Simulation summary

According to PBE, CrWGe2Si2 (Amm2) (+2% biaxial strain in the (100) plane) has a maximum distance from W to its first-shell neighbors of 2.812 Å and a perpendicular strain ε_⊥ along the (100) normal of -0.736 %. According to PBEsol, WMo (Pmmm) has a maximum distance from W to its first-shell neighbors of 2.724 Å. At the LDA level, MoWSi4 (Cmmm) (-1.5% biaxial strain in the (100) plane) shows a maximum distance from W to its first-shell neighbors of 2.591 Å and a perpendicular strain ε_⊥ along the (100) normal of 0.526 %. At the PBEsol level, Ti2W3Cu (C2) (at 6 GPa) shows a maximum distance from W to its first-shell neighbors of 2.904 Å and a relative volume variation of -2.639 %. At the PBE level, W2Ta3C5 (Immm) (+1% biaxial strain in the (001) plane) shows a maximum distance from W to its first-shell neighbors of 2.239 Å and a perpendicular strain ε_⊥ along the (001) normal of -0.692 %. According to r2SCAN, WSnO5 (Pm) (+2.25% biaxial strain in the (010) plane) has a maximum distance from W to its first-shell neighbors of 2.090 Å and a perpendicular strain ε_⊥ along the (010) normal of -0.641 %. At the PBE level, MoW2O9 (Cmmm) shows a maximum distance from W to its first-shell neighbors of 1.918 Å. According to PBEsol, WPN3 (Amm2) (+1% biaxial strain in the (010) plane) has a maximum distance from W to its first-shell neighbors of 2.028 Å and a perpendicular strain ε_⊥ along the (010) normal of -0.770 %. According to r2SCAN, WTiZrSi6 (P2) (+0.75% biaxial strain in the (001) plane) has a maximum distance from W to its first-shell neighbors of 2.809 Å and a perpendicular strain ε_⊥ along the (001) normal of -0.303 %. According to r2SCAN, MoW2 (Cmme) (+2.4% biaxial strain in the (001) plane) has a maximum distance from W to its first-shell neighbors of 2.814 Å and a perpendicular strain ε_⊥ along the (001) normal of -1.878 %. At the PBE level, MoWAsP (Pmm2) shows a maximum distance from W to its first-shell neighbors of 2.574 Å. At the PBEsol level, MoW2Ge3Si3 (Cm) (+0.75% uniaxial strain along [001]) shows a maximum distance from W to its first-shell neighbors of 2.729 Å and an average transverse strain of -0.110 %. According to PBEsol, W2Ta (Fmmm) (+2.4% uniaxial strain along [001]) has a maximum distance from W to its first-shell neighbors of 2.823 Å and an average transverse strain of -0.765 %. At the PBE level, Mo4W3 (Fmmm) (+0.8% biaxial strain in the (001) plane) shows a maximum distance from W to its first-shell neighbors of 2.771 Å and a perpendicular strain ε_⊥ along the (001) normal of -0.700 %. According to PBE, WTiO5 (Cc) (+0.8% biaxial strain in the (100) plane) has a maximum distance from W to its first-shell neighbors of 2.192 Å and a perpendicular strain ε_⊥ along the (100) normal of -0.370 %. According to PBEsol, W2GeSi3 (Amm2) (+1.6% biaxial strain in the (001) plane) has a maximum distance from W to its first-shell neighbors of 2.681 Å and a perpendicular strain ε_⊥ along the (001) normal of -0.584 %. According to PBEsol, monoclinic WO3 (P21/c) (+1% uniaxial strain along [010]) has a maximum distance from W to its first-shell neighbors of 2.066 Å and an average transverse strain of -0.650 %. According to PBE, MoWO4 (Cmmm) (+1.5% uniaxial strain along [010]) has a maximum distance from W to its first-shell neighbors of 2.053 Å and an average transverse strain of -0.208 %. At the PBE+D3(BJ) level, ReMo2WSe8 (Pmm2) (-1% biaxial strain in the (010) plane) shows a maximum distance from W to its first-shell neighbors of 2.524 Å and a perpendicular strain ε_⊥ along the (010) normal of 0.490 %. According to PBEsol, NbW (Cmmm) has a maximum distance from W to its first-shell neighbors of 2.779 Å. At the PBE+D3(BJ) level, Mo3WS5Se3 (Cm) (+0.8% biaxial strain in the (100) plane) shows a maximum distance from W to its first-shell neighbors of 2.537 Å and a perpendicular strain ε_⊥ along the (100) normal of -0.281 %. At the PBE level, WMo4 (Fmmm) (-1% biaxial strain in the (001) plane) shows a maximum distance from W to its first-shell neighbors of 2.754 Å and a perpendicular strain ε_⊥ along the (001) normal of 0.891 %. According to PBE+D3(BJ), MoWS2Te2 (Pm) (+0.8% uniaxial strain along [010]) has a maximum distance from W to its first-shell neighbors of 2.945 Å and an average transverse strain of -0.261 %. According to PBEsol, W2NbSi6 (Fmmm) has a maximum distance from W to its first-shell neighbors of 2.647 Å.